{"formula": "Mn substituting for Al at the Σ3 (112)[1-10] symmetric tilt grain boundary in CsCl-type RuAl", "case": "1.15 solute atoms per nm²", "xc": "RPBE", "remark": "not checked against measurements", "segregation energy relative to the equivalent site in bulk RuAl (negative if bound), most stable site [eV]": -0.12}